Calculated properties

[full matrix elements in PBEsol, on HSE06's bands] GaIn3O6 (space group R-3): μ_e from full e–ph matrix elements = 470 cm²/(V s)
[full matrix elements in PBEsol, on HSE06's bands] Cd2NaPrS4 (space group P-3m1), carriers: electrons: μ_e from full e–ph matrix elements = 170 cm²/(V s)
[full matrix elements in PBEsol, on HSE06's bands] LiNbO3-type ZnSnO3 (space group R3c), carriers: electrons: μ_e from full e–ph matrix elements = 250 cm²/(V s)
[full matrix elements in PBEsol, on HSE06's bands] orthorhombic SeSn (space group Pnma), carriers: electrons: μ_e from full e–ph matrix elements = 260 cm²/(V s)
[full matrix elements in PBEsol, on HSE06's bands] InS (space group R3m), carriers: electrons: μ_e from full e–ph matrix elements = 770 cm²/(V s)
[full matrix elements in PBEsol, on HSE06's bands] chalcopyrite Sb2SiZn, carriers: electrons (remark: not converged): μ_e from full e–ph matrix elements = 980 cm²/(V s)
[full matrix elements in PBEsol, on HSE06's bands] ZnAl2SnAs4 (space group I-42m), carriers: electrons: μ_e from full e–ph matrix elements = 1500 cm²/(V s)
[full matrix elements in PBEsol, on HSE06's bands] 1T-GeS2 (space group P-3m1), carriers: electrons: μ_e from full e–ph matrix elements = 130 cm²/(V s)
[full matrix elements in PBEsol, on HSE06's bands] CdIn2P4Si (space group I-42m), carriers: electrons: μ_e from full e–ph matrix elements = 1600 cm²/(V s)
[full matrix elements in PBEsol, on HSE06's bands] Ag2AlInSe4 (space group I-4), carriers: electrons: μ_e from full e–ph matrix elements = 780 cm²/(V s)
[full matrix elements in PBEsol, on HSE06's bands] AsB2P (space group I-42d), carriers: electrons: μ_e from full e–ph matrix elements = 2100 cm²/(V s)
[full matrix elements in PBEsol, on HSE06's bands] HgMgP4Si2 (space group I-4), carriers: both: μ_e from full e–ph matrix elements = 380 cm²/(V s), μ_h from full matrix elements = 66 cm²/(V s)
[full matrix elements in PBEsol, on HSE06's bands] BaP2Zn2 (space group P-3m1), carriers: electrons: μ_e from full e–ph matrix elements = 65 cm²/(V s)
[full matrix elements in PBEsol, on HSE06's bands] wurtzite CSi, carriers: both: μ_e from full e–ph matrix elements = 1700 cm²/(V s), μ_h from full matrix elements = 140 cm²/(V s)
[full matrix elements in PBEsol, on HSE06's bands] GeIn2N4Zn (space group I-42m), carriers: electrons: μ_e from full e–ph matrix elements = 2400 cm²/(V s)
[full matrix elements in PBEsol, on HSE06's bands] BiO3Tm (space group R3c): μ_e from full e–ph matrix elements = 27 cm²/(V s)
[full matrix elements in PBEsol, on HSE06's bands] BiLaO3 (space group R-3), carriers: electrons: μ_e from full e–ph matrix elements = 23 cm²/(V s)
[full matrix elements in PBEsol, on HSE06's bands] TlErSe2 (space group R-3m): μ_e from full e–ph matrix elements = 19 cm²/(V s)
[full matrix elements in PBEsol, on HSE06's bands] MgSb (space group Pbca), carriers: electrons: μ_e from full e–ph matrix elements = 130 cm²/(V s)
[full matrix elements in PBEsol, on HSE06's bands] chalcopyrite MgSb2Sn, carriers: electrons: μ_e from full e–ph matrix elements = 690 cm²/(V s)
[full matrix elements in PBEsol, on HSE06's bands] Cs3NdO6Sb2 (space group P-3m1): μ_e from full e–ph matrix elements = 3 cm²/(V s)
[full matrix elements in PBEsol, on HSE06's bands] CaGa2O4 (space group P21/m), carriers: electrons: μ_e from full e–ph matrix elements = 170 cm²/(V s)
[full matrix elements in PBEsol, on HSE06's bands] BeSiP2 (space group I-42d), carriers: electrons: μ_e from full e–ph matrix elements = 550 cm²/(V s)
[full matrix elements in PBEsol, on HSE06's bands] MoSe2 (space group P-6m2), carriers: electrons: μ_e from full e–ph matrix elements = 250 cm²/(V s)
[full matrix elements in PBEsol, on HSE06's bands] As4Th3 (space group I-43d), carriers: electrons: μ_e from full e–ph matrix elements = 540 cm²/(V s)
[full matrix elements in PBEsol, on HSE06's bands] DySe2Tl (space group R-3m): μ_e from full e–ph matrix elements = 22 cm²/(V s)
[full matrix elements in PBEsol, on HSE06's bands] Br4Ge (space group P-43m), carriers: electrons: μ_e from full e–ph matrix elements = 67 cm²/(V s)
[full matrix elements in PBEsol, on HSE06's bands] BeCd3Te4 (space group I-42m), carriers: electrons: μ_e from full e–ph matrix elements = 940 cm²/(V s)
[full matrix elements in PBEsol, on HSE06's bands] rutile GeO2, carriers: electrons: μ_e from full e–ph matrix elements = 410 cm²/(V s)
[full matrix elements in PBEsol, on HSE06's bands] AlIn3O6 (space group R-3), carriers: electrons: μ_e from full e–ph matrix elements = 390 cm²/(V s)
[full matrix elements in PBEsol, on HSE06's bands] BeCdP4Sn2 (space group I-4): μ_e from full e–ph matrix elements = 660 cm²/(V s)
[full matrix elements in PBEsol, on HSE06's bands] zinc blende SiSn, carriers: both: μ_e from full e–ph matrix elements = 820 cm²/(V s), μ_h from full matrix elements = 1700 cm²/(V s)